Computed values

With DFT-PBEsol, we obtain for ordered Cd0.25Mg0.75Te [Pmm2, #25] a hole mass (harmonic mean over directions) of 0.347 m_e, a shear modulus (Hill average) of 12.12 GPa, a Young's modulus (Hill average) of 32.81 GPa, a Poisson's ratio (Hill average) of 0.353 and a longitudinal speed of sound in a polycrystal of 3.525 km/s.